crystal & symmetry & functional & remark & average volume per atom [Å³ per atom] \\
\hline
Si$_2$SnGe & C2/m & MS1 & doubtful: a label or description may not fit the structure that was computed & 26.4 \\
Mn7CuO8 & P4/mmm & MACE-MPA-0 (machine-learned potential) & not the ground state & 11.4 \\